In2CaS3O in Cm, lattice parameters set to CaBi2S3O values | HSE06 | calculated band gap 2.31 eV
Al2Ga4InP7 in R3m | HSE06 | calculated band gap 1.94 eV